| Formula | Symmetry | System | Functional | Defect formation energy [eV] |
|---|---|---|---|---|
| Pt₃Cu₂Zn | P3̄m1, trigonal | neutral Zn-site vacancy, under zinc-rich conditions | r²SCAN | 2.57 |
| cubic double perovskite Sr₂AlTaO₆ | - | neutral O-site vacancy, under oxygen-rich conditions | r²SCAN | 7.06 |
| KMnO4 | I-42m | neutral O vacancy, O-rich | r²SCAN | 2.16 |
| Ca₂CuN₂ | I4/mmm, tetragonal | neutral N-site vacancy, under nitrogen-rich conditions | r²SCAN | 1.02 |
| LiSiBO4 | Pc | neutral Si vacancy, Si-rich | r²SCAN | 13.74 |
| Nd₂GaAlO₆ | P2₁/c, monoclinic | neutral O-site vacancy, under oxygen-rich conditions | r²SCAN | 6.06 |
| Ba₂CdAs₂ | Pmmn, orthorhombic | neutral Cd-site vacancy, under cadmium-rich conditions | r²SCAN | 1.60 |
| Heusler ScNi₂In | - | neutral Ni-site vacancy, under nickel-rich conditions | r²SCAN | 0.36 |
| NaAlSe₂ | I4/mcm, tetragonal | neutral Al-site vacancy, under aluminum-rich conditions | r²SCAN | 4.88 |
| CsLaCdS3 | Cmcm | neutral Cd vacancy, Cd-rich | r2SCAN+rVV10 | 2.91 |
| K4ZnBeO4 | I222 | neutral Zn vacancy, Zn-rich | r²SCAN | 3.98 |
| Sr2MnNbO6 | I4/m | neutral O vacancy, O-rich | r²SCAN | 4.58 |